With HSE06 hybrid DFT, we obtain for Na3NpCl6 (space group R-3, no. 148) a calculated band gap of 3.85 eV.